MgIn3 in Pm-3m by GGA-PBEsol → heat of formation -0.07 eV per atom
strontium iodide in Fm-3m by GGA-PBE → density 4.327 g/cm^3, mean NN distance 3.491 Å, lattice constant a 8.063 Å, ⟨dNN⟩ (I site, 4-fold coordination) 3.491 Å [lab value: SrI2 (Pbca): density 4549 kg/m³ (298 K)]
Bi2RuFeO6 in R3, +3% (0001) biaxial strain, out-of-plane dimension fixed by MACE-MPA-0 (machine-learned potential) → mean in-plane stress (negative in compression) 5.233 GPa
LiLaSn2O6 in I-42m by GGA-PBE → calculated smallest valence-to-conduction band gap at the same k-point 1.498 eV
ordered Ge0.2Si0.8 in R3m, uniaxially strained by -1.5% along [11-20] by GGA-PBEsol → ⟨ε⊥⟩ 0.315 %
TaZr5C4Si2 in P-3m1 by PET-OMat-S (machine-learned potential) → minimum optical phonon frequency ω_min at the Γ point (imaginary modes negative) 55.70 cm^-1
tetragonal lead titanate in P4mm, +2% (001) biaxial strain by GW (G0W0 from LDA) → calculated electronic band gap 3.11 eV
ScSbSeTe2, 2D sheet, under an in-plane biaxial strain of +1% by DFT-LDA (remark: doubtful) → electron affinity χ 4.20 eV
Ge2As2STe4 in R3m, +2% (0001) biaxial strain, out-of-plane dimension fixed by HSE06 hybrid DFT → calculated electronic band gap 0.61 eV
Ba2SrTi3O9 in P4mm by GGA-PBEsol → volume 12.4 Å^3/atom
GeBi2Te4, 2D sheet, under an in-plane biaxial strain of +1.5% by GGA-PBE (remark: doubtful) → ionization energy 5.35 eV
Cd3S2Se in P3m1, -1.5% biaxial strain in the (0001) plane by PET-OMAD-S (machine-learned potential) → volume 25.4 Å^3/atom